First-principles data

Ga2Se5 (C2/m)
functional: rev-vdW-DF2
total magnetic moment per atom: 0.0 μB/atom

UPt7Ag2 (C2/m)
functional: r2SCAN
total magnetic moment per atom: 0.0 μB/atom

GaAl4N5 (I-4)
functional: r2SCAN
total magnetic moment per atom: 0.0 μB/atom

CuGaSi2O6 (C2/c)
functional: HSE06
total magnetic moment per atom: 0.0 μB/atom

Sn2WO5 (P21/c)
functional: r2SCAN+rVV10
total magnetic moment per atom: 0.0 μB/atom

BiSb4Te2 (C2/m)
functional: r2SCAN+D4
total magnetic moment per atom: 0.0 μB/atom

Cu3Mg2AsO6 (C2/m)
functional: r2SCAN
total magnetic moment per atom: 0.0 μB/atom

Zr6Pd16Si7 (Fm-3m)
functional: r2SCAN
total magnetic moment per atom: 0.0 μB/atom

BaYGe (I4/mmm)
functional: r2SCAN
total magnetic moment per atom: 0.0 μB/atom

MnPd4In (P21/m)
functional: r2SCAN
total magnetic moment per atom: 0.0 μB/atom

TlBa2IrNb2O9 (R-3m)
functional: r2SCAN
total magnetic moment per atom: 0.0 μB/atom

Zn2BeWN4 (I-4)
functional: r2SCAN
total magnetic moment per atom: 0.0 μB/atom

Rb2Pt2CuAg (Pmmn)
functional: r2SCAN
total magnetic moment per atom: 0.0 μB/atom

sperrylite (PtAs2)
functional: rev-vdW-DF2
total magnetic moment per atom: 0.0 μB/atom

Li3Lu3Pd4Te14 (P3m1)
functional: r2SCAN+rVV10
total magnetic moment per atom: 0.0 μB/atom

Ag2SnCl6 (R-3)
functional: r2SCAN+rVV10
total magnetic moment per atom: 0.0 μB/atom